First-principles data

magnesium germanium nitride (No. 156), uniaxial strain ε = -1.6% along [0001] by PBE (remark: doubtful) → shortest distance from Ge to its first shell of neighbours 1.782 Å, longest distance from Ge to its first shell of neighbours 1.782 Å